First-principles data

Task: estimate the optPBE-vdW result for LuIn (P4/mmm).
Answer: DOS near E_F (about ±0.4 eV) 0.750 states/eV per atom